First-principles data

* Sr2MgCu3As4 (P-4m2), Ge substituting for As (site 2 of 3), 1 in 16: DFT (r2SCAN) a 4.332 angstrom, c-axis length 10.46 angstrom, mean dopant-site bond length (CN = 4) 2.500 angstrom, atomic volume change ΔΩ/Ω_0 -0.116 %